Formula, Symmetry, System, Method, Remark, Result
orthorhombic disilicon dinitride oxide (Si₂N₂O), "Cmc2₁, No. 36", "Sb_Si, charge 0, spin 1/2, about C1 symmetry, nucleus: Sb with 1 O at 1.98 Å and 3 N at 1.99 to 2.02 Å, part of the defect and with the most spin", DD-PBE0 on HSE06 geometries, the isotropic part lacks core polarization, isotropic HFCC a_iso of antimony-121 8996 MHz; axial hyperfine parameter b of ¹²¹Sb (A∥ = A_iso + 2b) 160 MHz
Cu + Cs system (two neutral atoms in free space), -, "lowest electronic state found, classical scattering, repulsive part of the potential, vs. center-of-mass energy", scalar-relativistic PBE0, not checked against measurements, momentum-transfer cross section at 100 eV 4.41 Å²; momentum-transfer cross section at 300 eV 2.82 Å²; momentum-transfer cross section at 1000 eV 1.60 Å²; momentum-transfer cross section at 3000 eV 0.843 Å²
gaseous pyrrole, -, "C atom (bonded to H and 2 C; one of 2 alike), free molecule", HSE06 ΔSCF on r2SCAN+rVV10 geometries, -, C 1s core-electron binding energy (CEBE) relative to vacuum after calibration to a single measured line 289.93 eV; C 1s chemical shift referenced to the carbon atom bonded to 4 H in the free CH₄ molecule -0.91 eV
"TiN(111) terminated by a full O overlayer where the next N plane would sit, with one H per three O", -, "reaction O-H* + MoF6 → O-MoF5* + HF, cell footprint 0.93 nm²", r2SCAN+rVV10, -, H–F separation at the saddle point for the bond that forms 1.45 Å; Mo–O separation at the saddle point for the bond that forms 2.40 Å; dTS(O–H) of the bond cleaved in the reaction 1.02 Å; dTS(Mo–F) of the bond cleaved in the reaction 1.98 Å; lower limit of the transition-state imaginary frequency 71 cm^-1; ZPE(TS) − ZPE(separated reactants) -0.05 eV
orthorhombic Hg₂K, "Imma, No. 74", "relaxed using the r2SCAN functional, a the shortest axis and c the longest", HSE06, -, "ρ₀λ product along a (constant mean free path approximation) 17.6 ×10⁻¹⁶ Ω m²; ρλ along the b axis at constant λ 15.6 ×10⁻¹⁶ Ω m²; product of bulk resistivity and electron mean free path for current along c, with constant mean free path 22.1 ×10⁻¹⁶ Ω m²; resistivity × mean free path (constant MFP, based on direction-averaged conductivity) 18.1 ×10⁻¹⁶ Ω m²"
glassy InGaZnO₄, -, "Zn atom (with a share of the trapped electrons; neighbours O at 1.97 and 2.07 Å; H at 2.02 Å; nearest metal In at 2.75 Å; 1.91 Å from the defect) at an O vacancy holding one H (charge -1; as H on metal; the missing O was bonded to 1 Ga and 2 Zn; nearest metals Ga at 1.7 Å, Zn at 1.9 Å, Zn at 2.1 Å, Ga at 3.2 Å and Ga at 3.6 Å)", r2SCAN, "not checked against measurements; a learned potential made the glass; it may ionize in a larger cell; metals trap two of the electrons, and in HSE06 such forms are almost never as stable as charge +1; without the cell's charged background, about 0.2 eV higher per unit of positive charge; with the core hole its sign may differ", "Zn 1s binding energy shift in the initial-state approximation, relative to the Zn mean in the pristine film 0.89 eV; initial-state Zn 1s core-level binding energy shift relative to the same atom in the defect-free structure 1.18 eV"
the reaction RhCp(CO)2* + H* → Rh(CO)2* + CpH* on Rh(211), -, -, harmonic transition-state theory on RPBE//rev-vdW-DF2, "a bond is so stretched that an adsorbate may be little more than its pieces; the saddle is only one stage's, and another may be higher; DFT didn't follow the whole path", "log10(kf/s⁻¹) at 200 °C, per site at unit coverages 3.4; log10(kf/s⁻¹) at 300 °C, per site at unit coverages 5.0; log10(kf/s⁻¹) at 400 °C, per site at unit coverages 6.2"
antiferrodistortive strontium titanium oxide, -, "Zr_Ti, charge 0, atom: O with 1 Ti at 1.93 Å, 1 Zr at 2.04 Å and 4 Sr at 2.64 to 2.97 Å, 2.0 Å from the defect", r2SCAN ΔSCF, such values missed their lab check, O 1s binding energy shift with respect to the corresponding site in the pristine bulk 0.12 eV; O 1s BE shift referenced to the mean over O sites in the pristine host 0.13 eV; O 1s initial-state CLS vs. the equivalent site in defect-free bulk -0.04 eV; final-state term of the O 1s CLS (referenced to the equivalent site in the defect-free bulk) 0.16 eV
gas-phase dissociation SiF3(dmae)⁺ (rearranged) → SiF2(dmae)⁺ + F, -, dmae: 2-dimethylaminoethoxo, ωB97M-V//ωB97X-D3(BJ), not checked against measurements, dissociation energy at 0 K 3.52 eV
a free-standing (110) film of 13 cation layers cut from anatase (I41/amd) TiO2, -, bare, HSE06 on r2SCAN+rVV10 geometries, not checked against measurements, surface energy σ (mean of both faces) 1.24 J/m^2; magnitude of the vacuum-level offset between the two faces 0.01 eV
Si(100)-(2×1) with the dangling bond of every dimer atom saturated by one H, -, "surface Si atom (bonded to 3 Si, and to Si of the adsorbate; level with the adsorbate-free surface's top heavy atom) beside the adsorbed product of the step Si-H* + SiPh(OMe)3 → Si-SiPh(OMe)2* + MeOH, surface concentration Γ = 0.85 nm⁻²", HSE06 ΔSCF on r2SCAN+rVV10 geometries, "its lab check passed, but had no case like this; the product may have lower forms", "Si 2p3/2 core ionization energy (relative to the vacuum level of the surface with no adsorbate, calibrated using one experimental peak) 103.87 eV; Si 2p3/2 core-level shift with respect to the substrate line -0.04 eV"
a-HfO₂ slab with 6.7 surface OH per nm², -, "reaction SiMe3(NHSiMe3) → SiMe3* + NHSiMe3* (SiMe3(NHSiMe3) = hexamethyldisilazane), cell footprint 1.19 nm²", optB88-vdW//r2SCAN+rVV10, "not checked against measurements; a product has no bond to the surface, and might desorb; one patch of a glass that a learned potential made", ΔEr for forming the adsorbed products from the non-interacting reactants -1.00 eV
trivalent silicon defect (bonded to two Si and one O) capped with F near the (001) Si/SiO₂ interface, -, "d_int = 1.3 Å (in Si, from interface #1)", HSE06, one site in one model; shallow levels aren't counted; a lower structure may be missing, q for all EF within the Si band gap 0.00 e
wurtzite AlN with 41.7% Sc on the cation sublattice, -, "zero stress, one Al₂₈Sc₂₀N₄₈ special quasirandom structure (SQS), single-domain", r2SCAN, -, "piezoelectric coefficient e31 -0.74 C/m2; piezoelectric coefficient e15 -0.20 C/m2; effective piezoelectric stress coefficient e31,f of a clamped film -2.81 C/m2"
aqueous cleavage of the Si-N bond of SiF3-NHSiH3 (a cluster model of silicon nitride) by water (helped by NH4⁺), -, "microsolvated by 3 extra waters, 1 mol/L etchant, associative route", PBE0-D3(BJ)/SMD//B3LYP-D4, this method missed its lab check; ωB97M-V's Si-N barriers are far below those from measured etch rates, largest free energy barrier at 25 °C measured from the reactants or any preceding minimum 34.4 kJ/mol; base-10 logarithm of the per-bond Eyring rate in s⁻¹ at 25 °C and an etchant concentration of 1 mol L⁻¹ 6.8
amorphous In-Ga-Zn oxide (In:Ga:Zn = 1:1:2), -, "Zn atom (bonded to 4 O at 1.93 to 2.03 Å), defect-free, quenched sample 1", r2SCAN with semicore states, such values missed their lab check; a learned potential made the glass, ⁶⁷Zn quadrupolar coupling constant C_Q 15.3 MHz